Calculations on SrB<sub>2</sub>PtO<sub>6</sub> [R-3] ((0001) in-plane biaxial strain of -3.6%, no out-of-plane cell relaxation) with DFT-r2SCAN (remark: doubtful: two programs disagree under PBEsol) yield a strain energy per atom of 37.30 meV/atom.